Formula	Symmetry	Case	Functional	Remark	Energy relative to the P1 ordering with 71% unlike pairs [meV atom⁻¹]
Ag2SnGeSi2P6	P1, No. 1	P1 ordered phase, 57% dissimilar pairs	LDA	doubtful: it includes the strain energy of another functional's geometry	1.670